Ag2Zn2AlGaTe6 (space group P1)
functional: r2SCAN+D4
calculated minimum direct band gap: 0.749 eV

V-Al compound V2Al (space group No. 63), (010) plane strained biaxially by +1%
functional: DFT-HSE06
calculated VBM–CBM gap: 0.00 eV

RhPd (space group P-6m2), on the lattice of PtPd
functional: TM
density of states N(E) averaged over approximately EF ± 0.2 eV: 1.726 states/eV per atom
mean Fermi speed: 2.936 10⁵ m/s
degree of spin polarisation around EF: -15.23 %
maximum site-projected spin moment: 0.719 μB

KBa2BiO5 (potassium barium bismuth oxide) (space group No. 71), (010) plane strained biaxially by -1%
functional: r2SCAN+D3(BJ)
average electronic part of the relative permittivity: 3.909
orientationally averaged refractive index in the long-wavelength limit: 1.977